Computed values

r2SCAN+rVV10 predicts that MoO2Cl2 adsorbed on a full inhibitor layer of iodoethane (bound by EtI → C2H5* + I*; 1.7 per nm²) on bare TiN(100) (1.78 nm² cell) has a shortest Cl–Ti distance between the molecule and the surface (Cl in the molecule, Ti in the surface) of 2.41 angstrom, a shortest O–Ti distance between the molecule and the surface (O in the molecule, Ti in the surface) of 1.90 angstrom, a precursor Mo height above the top non-hydrogen atom of the undisturbed layer of -0.4 angstrom and a sum of the Bader net atomic charges over the adsorbed molecule of -1.14 e.